First-principles data

crystal	space group	system	functional	work function [eV]
HfNiPtCu(001) slab	#119	terminated by NiPt over HfCu	r²SCAN	4.60
ordered Sr0.25Ca0.75Mg2(10-11) slab	#160	terminated by Ca over 3 Mg, Ca, Mg and Ca	r²SCAN	3.20